DFT results

Task: estimate the r2SCAN result for Pd2IrTe2 (space group Ibam).
Answer: quadrupole coupling size (Ir) 124 MHz and highest NQR line (Ir) 69.4 MHz

Q: What does r2SCAN give for the Y-Fe-Ir compound Y2FeIr2 (space group Immm)?
A: The quadrupole coupling size (Ir) is 645 MHz and the highest NQR line (Ir) is 334 MHz.

Q: What does r2SCAN+rVV10 give for cesium gold sulfide (Cs3AuS2) (space group R-3c)?
A: The quadrupole coupling size (Au) is 804 MHz and the highest NQR line (Au) is 402 MHz.

Task: estimate the r2SCAN result for La3AuGeS7 (space group P6_3).
Answer: quadrupole coupling size (Au) 482 MHz and highest NQR line (Au) 241 MHz

Q: What does r2SCAN give for magnesium palladium platinum boride (Mg2Pd4Pt2B) (space group I4/mmm)?
A: The quadrupole coupling size (Pd) is 40.1 MHz, the highest NQR line (Pd) is 11.8 MHz, the field gradient Vzz (Pt) is -11.8 ×10²¹ V/m² and the field gradient's asymmetry (Pt) is 0.00.

Task: estimate the r2SCAN result for the Ba-Ir-Cu-Ga compound BaIrCuGa (space group R3m).
Answer: quadrupole coupling size (Ir) 565 MHz and highest NQR line (Ir) 282 MHz

Task: estimate the r2SCAN result for rubidium osmium oxide (RbOsO3) (space group P6_3/mmc).
Answer: quadrupole coupling size (Os) 261 MHz and highest NQR line (Os) 131 MHz

Task: estimate the r2SCAN result for the Co-Ru-Ir compound Co2RuIr (space group I-4m2).
Answer: quadrupole coupling size (Ir) 54.8 MHz and highest NQR line (Ir) 27.4 MHz

Task: estimate the r2SCAN result for the Sc-Ir-Au compound Sc5Ir2Au2 (space group Cmce).
Answer: quadrupole coupling size (Au) 222 MHz and highest NQR line (Au) 112 MHz

Task: estimate the r2SCAN result for strontium gold rhodium oxide (Sr2AuRhO6) (space group C2/m).
Answer: quadrupole coupling size (Au) 380 MHz, highest NQR line (Au) 192 MHz and field gradient's asymmetry (Rh) 0.09

Task: estimate the r2SCAN result for SrAg3Au (space group I4mm).
Answer: quadrupole coupling size (Au) 365 MHz and highest NQR line (Au) 183 MHz

Task: estimate the r2SCAN result for sodium gold fluoride (NaAu2F7) (space group C2/c).
Answer: quadrupole coupling size (Au) 295 MHz and highest NQR line (Au) 157 MHz